Relaxed structures from a DFT study of these cases:
- an O vacancy with added S near the interface of amorphous Al2O3 on amorphous InGaZnO4
- an O vacancy near the interface of amorphous Al2O3 on amorphous InGaZnO4

They can include metastable forms and reference structures, such as a clean host or a free molecule. Learned potentials proposed many of the starting structures, and made any amorphous part.

A periodic cell (Al52Ga20In20O157SZn20, charge +5, net moment 1 μB), relaxed in r2SCAN:
270
Lattice="11 0 0 0 11 0 0 0 25.6374" pbc="T T T"
O 0.28 9.943 0.239
O 7.547 9.532 0.257
Ga 8.228 3.839 0.441
O 5.516 7.173 0.385
In 2.535 3.989 0.601
Zn 3.589 0.559 0.705
Zn 7.01 0.335 0.764
Ga 5.651 5.369 1.097
O 8.857 5.433 1.146
In 3.491 7.533 1.139
In 9.397 9.139 1.091
O 5.966 3.318 1.217
In 10.887 6.176 1.229
O 1.342 7.75 1.159
O 3.814 5.408 1.429
O 9.099 2.712 1.632
O 3.326 9.837 1.612
O 3.162 2.225 1.675
Zn 10.995 2.91 1.698
O 0.447 0.993 1.764
Zn 1.447 9.683 1.871
O 0.905 4.52 2.199
O 5.807 0.369 2.361
O 8.756 10.707 2.416
Ga 5.756 2.193 2.608
O 9.626 7.61 2.57
O 6.343 5.666 2.865
Zn 8.401 5.919 3.019
Ga 10.347 0.344 3.084
O 4.284 7.736 3.102
Ga 2.834 2.065 3.467
Zn 8.837 2.926 3.533
O 0.371 9.777 3.516
In 4.238 9.918 3.52
O 1.014 6.757 3.743
O 7.122 2.191 3.864
O 4.571 2.781 3.923
Zn 4.913 4.79 3.95
Ga 1.294 4.917 4.014
Ga 10.712 8.039 4.017
In 7.34 10.989 4.132
O 2.912 0.418 4.216
O 9.376 4.612 4.23
O 1.583 3.047 4.324
Zn 2.842 7.166 4.297
In 6.015 7.391 4.328
O 10.071 1.512 4.471
O 6.001 9.448 4.472
O 3.159 5.242 4.63
O 7.92 6.928 4.996
O 2.936 8.88 5.142
Zn 1.583 10.246 5.053
O 8.747 10.076 5.411
Ga 5.708 2.492 5.509
Zn 0.137 2.936 5.646
O 6.138 4.336 5.551
O 10.635 8.174 5.826
O 0.815 4.922 5.947
O 6.566 0.952 5.95
In 8.359 5.035 5.951
O 5.033 6.874 6.147
In 9.728 0.563 6.433
In 2.767 4.122 6.453
O 4.145 2.427 6.621
In 8.63 8.29 6.589
O 0.765 10.787 6.731
Zn 0.272 6.564 6.758
O 9.717 2.654 7.007
In 3.835 8.335 6.962
Zn 2.747 0.963 7.076
O 1.5 2.523 7.141
Zn 5.693 5.408 7.27
O 4.107 10.441 7.322
O 9.373 6.339 7.395
O 1.723 7.711 7.606
O 7.42 4.446 7.737
In 6.306 10.856 7.66
O 7.009 8.857 7.792
Ga 0.757 9.307 7.852
O 8.415 0.424 8.094
O 4.042 4.589 8.096
In 8.068 2.541 8.471
O 6.068 1.899 8.644
Ga 4.398 2.709 8.562
O 10.071 9.075 8.636
In 0.218 3.056 8.732
Zn 8.486 5.542 8.996
O 3.272 1.203 9.136
O 5.934 6.145 9.121
O 4.168 8.363 9.079
Ga 3.83 10.27 9.234
O 1.899 9.792 9.319
O 9.393 3.841 9.569
Zn 2.199 7.685 9.575
In 6.295 8.194 9.646
O 10.84 1.236 9.714
O 5.652 10.435 9.82
O 1.709 3.907 9.882
In 9.314 10.875 9.924
Zn 1.549 0.514 10.106
Ga 4.575 5.278 10.056
Ga 9.945 7.912 10.141
O 8.28 7.065 10.212
O 4.505 3.413 10.365
O 0.46 6.957 10.354
Zn 6.096 1.303 10.556
O 8.05 1.469 10.568
O 3.158 6.402 10.674
Ga 2.819 2.941 11.089
O 9.745 9.372 11.322
In 9.303 2.786 11.538
In 1.229 5.357 11.476
O 2.156 1.347 11.703
O 5.444 5.916 11.778
Ga 4.226 7.53 11.841
O 3.376 9.348 11.815
Zn 7.528 6.176 11.893
O 5.9 8.483 11.888
O 0.054 3.626 12.063
O 5.269 1.252 12.265
O 8.235 4.45 12.34
Zn 5.017 10.344 12.348
O 2.747 4.169 12.447
O 10.102 1.148 12.888
Ga 0.957 1.199 13.075
Zn 4.253 4.979 13.117
Ga 9.78 8.871 13.103
O 8.311 7.652 13.178
Ga 2.272 9.033 13.289
O 3.316 7.25 13.407
O 0.521 8.201 13.479
O 0.669 5.545 13.604
Ga 5.919 2.131 13.694
Ga 6.702 8.373 13.681
Al 0.17 3.906 13.786
O 5.811 3.993 13.877
O 1.483 10.658 13.911
Al 8.036 4.028 14.011
O 6.299 10.127 14.007
O 7.738 2.251 14.058
O 1.088 2.521 14.345
O 9.435 9.851 14.635
Al 0.659 6.872 14.678
In 9.278 0.978 14.843
O 9.683 3.847 14.792
O 7.56 5.435 15.033
O 5.752 7.47 15.1
O 3.115 9.125 15.063
O 4.113 5.601 15.243
Al 3.699 7.409 15.228
O 5.254 1.364 15.286
Al 5.799 5.198 15.26
Al 1.923 10.306 15.626
Al 6.142 10.852 15.586
O 2.031 6.707 15.741
O 10.213 7.066 15.692
O 3.146 3.326 15.861
Al 9.822 8.825 16.044
Al 1.565 2.45 16.068
Al 2.588 5.014 16.119
Al 8.617 6.372 16.14
O 7.682 0.362 16.336
O 2.273 0.867 16.291
Al 4.593 2.574 16.404
O 0.87 4.212 16.364
O 8.151 8.117 16.366
O 0.46 9.534 16.408
O 10.486 1.84 16.489
O 5.812 3.882 16.54
Al 10.173 3.647 16.558
Al 6.388 8.002 16.806
O 5.553 9.685 16.755
O 8.89 4.827 17.168
O 4.137 7.58 17.319
O 6.781 6.191 17.441
Al 7.127 4.423 17.504
O 2.748 10.043 17.715
O 4.34 1.775 17.941
O 2.755 5.148 17.911
Al 4.249 9.251 17.856
Al 7.72 0.801 18.007
O 7.668 2.616 18.01
Al 2.645 0.873 18.142
O 1.661 2.42 18.078
Al 1.031 9.436 18.116
O 10.486 3.4 18.434
Al 2.941 6.808 18.427
Al 10.928 1.664 18.549
Al 1.325 4.197 18.528
O 1.498 7.81 18.605
O 6.714 8.372 18.593
O 10.251 8.926 18.628
O 0.863 0.102 18.829
O 9.292 0.645 18.771
O 0.244 5.636 18.84
O 6.357 0.314 19.096
Al 7.231 6.796 19.134
Al 9.698 4.862 19.196
O 8.945 6.537 19.226
Al 10.783 7.293 19.243
O 6.887 4.315 19.401
Al 4.985 1.431 19.531
S 8.08 3.162 19.502
O 4.545 9.312 19.649
Al 9.506 10.127 19.686
Al 6.348 9.59 19.787
O 3.436 0.652 19.98
O 3.581 6.653 20.106
O 1.871 4.168 20.339
O 0.414 1.871 20.429
O 6.092 6.344 20.422
O 7.992 9.821 20.425
Al 0.86 0.165 20.735
O 5.766 2.492 20.733
O 1.808 9.62 20.756
Al 5.94 4.622 20.985
O 9.756 4.67 20.985
O 10.997 7.393 20.996
Al 3.506 10.071 20.976
Al 2.857 5.41 21.096
Al 4.909 7.477 21.195
O 10.312 10.424 21.172
Al 1.225 2.971 21.489
O 6.111 8.824 21.493
O 4.292 4.534 21.729
Al 1.492 8.13 21.8
Al 0.009 5.767 21.867
O 3.496 8.444 22.02
Al 6.742 1.89 22.104
Al 7.574 9.628 22.122
O 1.776 6.29 22.171
O 8.38 2.452 22.437
O 7.127 4.824 22.354
O 1.026 0.395 22.524
O 2.633 2.458 22.533
Al 8.885 4.325 22.534
O 3.92 10.989 22.607
O 6.786 0.176 22.688
O 0.412 4 22.679
Al 4.057 3.343 23.033
O 5.067 6.722 23.015
Al 10.566 10.282 22.951
O 9.687 5.995 23.083
O 8.98 9.169 23.089
Al 2.488 0.832 23.275
O 5.614 2.531 23.27
O 0.658 8.819 23.296
Al 6.486 5.864 23.687
Al 4.081 8.071 23.66
Al 5.306 10.923 23.724
Al 9.223 7.521 23.813
Al 8.893 1.918 24.075
O 10.069 0.615 24.244
O 7.499 7.244 24.17
O 5.342 9.226 24.231
O 9.365 3.687 24.359
Al 0.167 3.984 24.409
O 4.008 3.554 24.771
O 2.781 8.041 24.776
O 2.209 0.524 24.944
Al 5.71 2.743 25.101
O 6.567 4.708 25.062
Al 0.991 8.394 25.052
O 5.211 0.879 25.22
O 7.527 2.007 25.208
Al 6.526 8.325 25.212
O 0.994 5.243 25.258
O 10.206 7.69 25.273
O 0.665 2.614 25.387
Al 0.525 0.771 25.549

A periodic cell (Al52Ga20In20O157SZn20, charge +6), relaxed in r2SCAN:
270
Lattice="11 0 0 0 11 0 0 0 25.6374" pbc="T T T"
O 7.58 9.512 0.194
O 0.248 9.907 0.207
O 5.465 7.214 0.33
In 2.53 3.957 0.631
Zn 3.652 0.517 0.752
Zn 7.012 0.227 0.911
Ga 8.159 3.518 0.895
Ga 5.641 5.427 1.066
In 10.822 6.115 1.139
O 1.299 7.712 1.125
In 9.4 9.09 1.083
O 8.794 5.213 1.177
In 3.446 7.536 1.162
O 6.14 3.288 1.289
O 3.81 5.404 1.384
O 3.273 9.809 1.648
O 3.277 2.205 1.732
O 0.504 0.897 1.79
O 9.28 2.494 1.897
Zn 1.397 9.681 1.881
Zn 0.162 2.844 2.009
O 0.954 4.591 2.099
O 5.671 0.316 2.364
O 8.657 10.651 2.372
O 9.61 7.508 2.499
Ga 5.627 2.139 2.625
O 6.325 5.706 2.815
Ga 10.24 0.34 3.031
Zn 8.362 5.875 3.04
O 4.257 7.716 3.11
Ga 2.804 2.046 3.515
O 0.256 9.736 3.467
In 4.153 9.902 3.575
O 1.029 6.748 3.74
O 7.071 2.099 3.805
Zn 8.798 2.86 3.768
O 4.521 2.765 3.973
O 1.312 2.979 4.017
Zn 4.935 4.788 3.954
Ga 1.288 4.916 3.979
Ga 10.678 7.974 3.977
In 7.279 10.973 4.204
O 2.84 0.425 4.312
O 9.347 4.599 4.264
In 5.993 7.405 4.333
Zn 2.858 7.113 4.351
O 10.028 1.412 4.498
O 5.92 9.463 4.536
O 3.131 5.145 4.598
O 7.901 6.943 4.964
Zn 1.459 10.192 5.022
O 2.866 8.872 5.127
O 8.695 10.05 5.429
Ga 5.706 2.538 5.54
O 6.168 4.344 5.462
Zn 0.142 2.915 5.622
O 10.61 8.15 5.776
O 0.829 4.896 5.911
O 6.587 1.015 6
In 8.278 5.053 5.966
O 4.934 6.861 6.09
In 9.714 0.516 6.456
In 2.773 4.198 6.535
O 4.152 2.482 6.646
In 8.621 8.277 6.602
Zn 0.241 6.547 6.725
O 0.734 10.768 6.721
In 3.821 8.368 6.941
Zn 2.78 0.978 7.004
O 9.735 2.612 6.985
O 1.52 2.518 7.051
Zn 5.658 5.464 7.302
O 4.103 10.472 7.314
O 9.352 6.344 7.382
O 1.706 7.699 7.575
O 7.375 4.425 7.738
In 6.29 10.872 7.68
O 6.968 8.866 7.772
Ga 0.748 9.294 7.838
O 8.388 0.425 8.103
O 4.037 4.619 8.145
In 8.047 2.552 8.421
Ga 4.396 2.73 8.584
O 10.045 9.075 8.588
O 6.05 1.895 8.668
In 0.216 3.024 8.677
Zn 8.445 5.529 8.988
O 4.144 8.387 9.049
O 3.254 1.229 9.149
O 5.953 6.173 9.194
Ga 3.808 10.293 9.23
O 1.883 9.796 9.296
O 9.402 3.826 9.512
Zn 2.213 7.703 9.545
In 6.266 8.199 9.625
O 10.821 1.227 9.691
O 1.742 3.875 9.792
O 5.616 10.442 9.868
In 9.29 10.878 9.917
Zn 1.522 0.504 10.09
Ga 4.605 5.298 10.083
Ga 9.938 7.903 10.079
O 8.28 7.08 10.193
O 0.466 6.974 10.296
O 4.514 3.427 10.399
Zn 6.083 1.346 10.573
O 8.031 1.451 10.586
O 3.155 6.414 10.675
Ga 2.803 2.91 11.051
O 9.749 9.36 11.279
In 1.267 5.363 11.351
In 9.282 2.823 11.453
O 2.124 1.325 11.7
Zn 7.453 6.194 11.809
O 3.348 9.387 11.792
O 0.06 3.644 11.908
O 5.385 5.942 11.874
Ga 4.191 7.538 11.863
O 5.874 8.489 11.903
O 8.111 4.433 12.213
Zn 5.021 10.349 12.244
O 5.218 1.262 12.275
O 2.674 4.111 12.441
O 10.088 1.173 12.859
Ga 9.768 8.828 13.033
Ga 0.933 1.191 13.066
Zn 4.23 4.866 13.063
O 8.291 7.634 13.178
Ga 2.276 9.113 13.301
O 3.245 7.386 13.424
O 0.694 5.583 13.515
O 0.52 8.257 13.474
Al 0.23 3.933 13.593
Ga 5.86 2.114 13.709
Ga 6.69 8.385 13.659
O 5.805 3.982 13.912
Al 7.913 4.037 13.884
O 7.684 2.251 14.028
O 6.288 10.133 14.011
O 1.489 10.708 13.983
O 1.021 2.543 14.332
O 9.66 3.885 14.501
Al 0.663 6.889 14.612
O 9.458 9.841 14.553
In 9.152 0.92 14.718
O 7.551 5.405 15.009
O 4.051 5.643 15.144
O 5.775 7.434 15.141
Al 5.762 5.296 15.233
Al 3.649 7.455 15.199
O 3.112 9.189 15.158
O 5.268 1.403 15.362
O 10.193 7.072 15.624
Al 6.16 10.868 15.583
O 1.996 6.76 15.745
Al 1.891 10.35 15.7
O 3.125 3.36 15.873
Al 1.544 2.537 16.033
Al 9.828 8.838 15.956
Al 10.188 3.722 16.139
Al 2.571 5.069 16.065
Al 8.567 6.414 16.057
O 7.756 0.259 16.281
O 0.843 4.287 16.268
O 2.123 0.94 16.41
Al 4.623 2.684 16.425
O 8.158 8.16 16.354
O 0.415 9.56 16.495
O 10.433 2.026 16.588
O 5.687 4.102 16.595
Al 6.398 8.042 16.818
O 5.583 9.719 16.776
O 9.074 4.813 17.033
O 4.222 7.617 17.353
Al 7.19 4.235 17.476
O 7.046 6.109 17.488
O 7.384 2.561 17.792
Al 4.252 9.318 17.838
O 2.741 10.104 17.761
Al 7.728 0.912 17.915
O 2.844 5.209 17.88
O 4.243 1.923 17.965
Al 2.604 0.967 18.213
O 1.47 2.597 18.166
Al 1.06 9.458 18.201
Al 10.836 1.65 18.427
Al 3.07 6.845 18.459
O 1.579 7.775 18.628
O 6.73 8.327 18.606
O 9.304 0.616 18.698
Al 1.595 4.292 18.691
Al 9.608 5.114 18.719
O 0.888 0.205 18.858
O 9.822 3.234 18.914
O 0.27 5.484 18.864
O 10.414 8.935 18.857
O 6.376 0.341 19.059
Al 7.333 6.788 19.141
O 9.103 6.686 19.277
Al 5.094 1.535 19.445
O 7.813 4.382 19.376
Al 10.945 7.277 19.354
O 4.574 9.381 19.629
Al 6.377 9.619 19.732
Al 9.525 10.172 19.706
O 3.538 0.768 20.003
S 8.714 3.183 20.001
O 3.665 6.655 20.155
O 6.165 6.168 20.35
O 2.043 4.253 20.439
O 8.001 9.873 20.401
O 0.438 1.957 20.509
O 5.995 2.672 20.638
O 1.845 9.708 20.734
Al 0.848 0.243 20.782
O 9.412 4.101 21.012
Al 3.561 10.171 20.957
Al 6.02 4.536 21.079
O 0.283 7.251 21.078
Al 5.003 7.449 21.181
O 10.295 10.512 21.211
Al 3.016 5.47 21.263
O 6.21 8.726 21.411
Al 1.307 3.033 21.519
O 4.38 4.488 21.836
Al 1.667 8.236 21.839
O 3.56 8.532 21.989
Al 6.742 1.853 22.11
Al 7.589 9.617 22.085
Al 0.337 5.923 22.3
O 2.063 6.377 22.428
O 7.137 4.825 22.453
O 3.937 0.043 22.624
O 6.751 0.136 22.619
O 1.05 0.379 22.572
O 8.326 2.388 22.557
O 2.618 2.474 22.603
O 0.461 4.13 22.635
Al 8.83 4.291 22.748
O 9.666 5.999 22.934
O 5.049 6.748 22.945
Al 10.577 10.289 22.983
Al 4.067 3.298 23.12
O 8.985 9.142 23.055
Al 2.498 0.827 23.335
O 5.609 2.46 23.271
O 0.68 8.808 23.278
Al 4.085 8.098 23.649
Al 6.389 5.863 23.728
Al 5.324 10.952 23.742
Al 9.167 7.5 23.78
Al 8.927 1.909 24.162
O 7.471 7.2 24.169
O 5.37 9.237 24.174
O 10.095 0.608 24.278
O 9.47 3.641 24.326
Al 0.221 3.897 24.423
O 3.98 3.4 24.845
O 2.792 8.096 24.771
O 2.249 0.472 24.995
O 6.287 4.695 25.021
Al 5.746 2.765 25.141
O 0.969 5.272 25.128
Al 0.997 8.384 25.054
O 10.182 7.63 25.211
Al 6.518 8.335 25.187
O 5.296 0.868 25.26
O 7.604 2.043 25.33
O 0.757 2.588 25.427
Al 0.563 0.748 25.591

A periodic cell (Al52Ga20In20O157SZn20, charge +5, net moment 1 μB), relaxed in r2SCAN:
270
Lattice="11 0 0 0 11 0 0 0 25.6374" pbc="T T T"
O 7.559 9.526 0.246
O 0.276 9.943 0.23
O 5.492 7.153 0.329
Ga 8.212 3.86 0.449
In 2.524 3.987 0.608
Zn 3.594 0.553 0.72
Zn 7.142 0.345 0.856
Ga 5.635 5.358 1.095
O 8.868 5.443 1.141
In 3.481 7.531 1.144
In 9.406 9.123 1.092
O 5.951 3.302 1.208
In 10.893 6.178 1.24
O 1.338 7.753 1.155
O 3.802 5.409 1.423
O 9.078 2.713 1.613
O 3.309 9.826 1.598
O 3.144 2.226 1.668
Zn 10.978 2.913 1.713
O 0.419 0.996 1.757
Zn 1.436 9.687 1.88
O 0.901 4.523 2.186
O 5.774 0.352 2.316
O 8.72 10.728 2.367
Ga 5.72 2.171 2.595
O 9.63 7.611 2.569
O 6.342 5.688 2.827
Zn 8.393 5.926 3.023
Ga 10.314 0.346 3.074
O 4.271 7.741 3.092
Ga 2.815 2.072 3.465
Zn 8.81 2.936 3.53
O 0.338 9.783 3.501
In 4.213 9.919 3.513
O 1.018 6.759 3.732
O 7.114 2.149 3.815
O 4.552 2.761 3.915
Zn 4.923 4.787 3.944
Ga 1.287 4.917 4.013
Ga 10.714 8.035 4.024
In 7.317 10.997 4.149
O 2.875 0.413 4.184
O 9.358 4.613 4.23
O 1.529 3.038 4.283
Zn 2.855 7.153 4.325
In 6.004 7.404 4.312
O 10.032 1.507 4.454
O 5.976 9.466 4.471
O 3.15 5.218 4.611
O 7.91 6.941 4.966
O 2.908 8.892 5.131
Zn 1.556 10.259 5.051
O 8.736 10.066 5.389
Ga 5.714 2.524 5.503
O 6.15 4.342 5.468
Zn 0.126 2.94 5.639
O 10.636 8.184 5.828
O 0.816 4.926 5.945
In 8.293 5.031 5.941
O 6.577 0.988 5.961
O 4.98 6.9 6.088
In 9.714 0.551 6.421
In 2.766 4.141 6.464
O 4.156 2.454 6.625
In 8.615 8.281 6.58
O 0.743 10.787 6.729
Zn 0.242 6.557 6.767
In 3.824 8.361 6.95
O 9.741 2.622 7.005
Zn 2.755 0.988 7.093
O 1.511 2.525 7.124
Zn 5.666 5.446 7.239
O 4.098 10.478 7.333
O 9.339 6.351 7.375
O 1.713 7.704 7.61
O 7.398 4.402 7.718
In 6.297 10.875 7.664
O 7 8.882 7.786
Ga 0.748 9.296 7.837
O 8.409 0.427 8.092
O 4.035 4.607 8.104
In 8.068 2.552 8.446
Ga 4.419 2.732 8.559
O 10.073 9.075 8.647
O 6.066 1.887 8.656
In 0.21 3.051 8.709
Zn 8.422 5.542 8.974
O 5.976 6.183 9.114
O 4.154 8.379 9.053
O 3.27 1.248 9.177
Ga 3.818 10.281 9.246
O 1.892 9.812 9.301
O 9.398 3.84 9.554
Zn 2.22 7.702 9.586
In 6.285 8.189 9.634
O 10.817 1.261 9.762
O 1.705 3.906 9.851
O 5.629 10.434 9.864
In 9.308 10.863 9.913
Ga 4.603 5.32 9.975
Zn 1.515 0.496 10.121
Ga 9.965 7.897 10.144
O 8.306 7.059 10.226
O 4.53 3.454 10.373
O 0.498 6.975 10.385
Zn 6.108 1.325 10.556
O 8.055 1.448 10.587
O 3.195 6.399 10.682
Ga 2.81 2.907 11.017
O 9.747 9.366 11.325
In 9.334 2.79 11.481
In 1.29 5.353 11.467
O 2.146 1.336 11.704
O 5.487 5.921 11.805
O 3.377 9.344 11.792
Zn 7.545 6.165 11.876
Ga 4.242 7.482 11.895
O 5.902 8.472 11.897
O 0.046 3.669 12.056
Zn 5.043 10.327 12.228
O 5.276 1.243 12.262
O 8.202 4.407 12.343
O 2.738 4.086 12.436
Zn 4.423 4.669 12.801
O 10.123 1.185 12.914
Ga 0.976 1.238 13.093
Ga 9.79 8.848 13.092
O 8.32 7.628 13.222
Ga 2.308 9.076 13.298
O 3.282 7.322 13.44
O 0.545 8.238 13.485
O 0.743 5.552 13.621
Ga 5.969 2.002 13.724
Ga 6.706 8.396 13.67
Al 0.17 3.941 13.764
O 5.766 3.853 13.905
O 1.502 10.698 13.941
Al 8.051 4 14.012
O 6.345 10.173 13.962
O 7.759 2.236 14.159
O 1.057 2.564 14.385
O 9.439 9.828 14.631
Al 0.722 6.902 14.659
In 9.309 0.941 14.842
O 9.696 3.945 14.806
O 7.476 5.398 15.027
O 5.731 7.605 15.109
O 3.126 9.168 15.121
Al 5.741 5.029 15.247
Al 3.744 7.44 15.215
O 5.241 1.315 15.328
O 4.16 5.649 15.348
O 10.236 7.061 15.638
Al 1.913 10.332 15.649
Al 6.144 10.804 15.564
O 2.054 6.737 15.774
O 3.125 3.343 15.911
Al 8.638 6.353 16.007
Al 9.821 8.8 16.026
Al 1.52 2.488 16.101
Al 2.632 5.059 16.132
O 7.707 0.282 16.3
O 2.212 0.902 16.353
Al 4.563 2.534 16.418
O 8.149 8.05 16.384
O 0.445 9.542 16.433
O 10.465 1.877 16.518
O 0.851 4.234 16.511
Al 10.136 3.678 16.568
O 5.829 3.806 16.6
Al 6.348 7.975 16.827
O 5.578 9.723 16.805
O 8.856 4.87 17.147
O 4.199 7.635 17.373
Al 7.135 4.44 17.538
O 6.701 6.157 17.557
O 2.735 10.079 17.763
O 2.818 5.19 17.933
Al 4.253 9.314 17.872
Al 7.677 0.666 17.961
O 4.277 1.792 17.978
O 7.595 2.503 18.049
Al 1.031 9.452 18.138
Al 2.584 0.902 18.191
O 1.569 2.471 18.15
Al 3.002 6.851 18.443
O 10.188 3.373 18.502
Al 1.405 4.265 18.522
Al 10.877 1.693 18.587
O 1.523 7.813 18.61
O 6.749 8.406 18.609
O 10.279 8.942 18.678
O 0.838 0.133 18.849
O 9.241 0.628 18.783
O 0.25 5.617 18.839
O 6.328 0.312 19.11
Al 7.266 6.84 19.143
Al 9.682 4.961 19.232
O 8.986 6.613 19.248
Al 10.83 7.308 19.252
Al 4.96 1.431 19.54
S 8.093 2.786 19.53
O 7.386 4.253 19.502
O 4.55 9.368 19.667
Al 9.501 10.118 19.724
Al 6.34 9.586 19.817
O 3.411 0.69 20.033
O 3.619 6.658 20.126
O 1.885 4.178 20.344
O 6.133 6.247 20.387
O 0.372 1.885 20.454
O 7.975 9.87 20.458
O 5.853 2.556 20.676
Al 0.858 0.175 20.754
O 1.806 9.62 20.763
Al 6.021 4.57 21.016
O 9.735 4.659 20.974
O 0.04 7.37 21.002
Al 3.501 10.07 21.002
Al 2.892 5.405 21.104
Al 4.947 7.407 21.225
O 10.313 10.433 21.194
Al 1.223 2.978 21.492
O 6.157 8.734 21.48
O 4.33 4.513 21.708
Al 1.521 8.124 21.82
Al 0.035 5.755 21.881
O 3.519 8.433 22.026
Al 6.739 1.869 22.132
Al 7.568 9.604 22.147
O 1.81 6.274 22.186
O 8.378 2.436 22.417
O 7.151 4.819 22.396
O 1.035 0.405 22.531
O 2.631 2.476 22.54
Al 8.902 4.328 22.548
O 3.912 10.987 22.614
O 6.747 0.153 22.669
O 0.397 4.005 22.674
Al 4.05 3.367 23.047
O 5.074 6.69 23.01
Al 10.575 10.283 22.97
O 9.7 5.997 23.073
O 8.988 9.163 23.092
O 5.603 2.544 23.246
Al 2.491 0.846 23.292
O 0.669 8.82 23.295
Al 6.495 5.858 23.722
Al 4.091 8.045 23.671
Al 5.287 10.908 23.744
Al 9.23 7.516 23.819
Al 8.894 1.916 24.079
O 10.067 0.614 24.239
O 7.506 7.244 24.169
O 5.355 9.208 24.211
O 9.357 3.684 24.342
Al 0.162 3.986 24.415
O 4.015 3.575 24.774
O 2.78 8.03 24.769
O 2.203 0.529 24.953
Al 5.698 2.709 25.106
O 6.59 4.7 25.08
Al 0.995 8.393 25.057
O 5.166 0.894 25.193
O 7.516 1.975 25.189
O 0.994 5.247 25.247
Al 6.531 8.322 25.219
O 10.215 7.684 25.267
O 0.651 2.614 25.382
Al 0.522 0.773 25.557
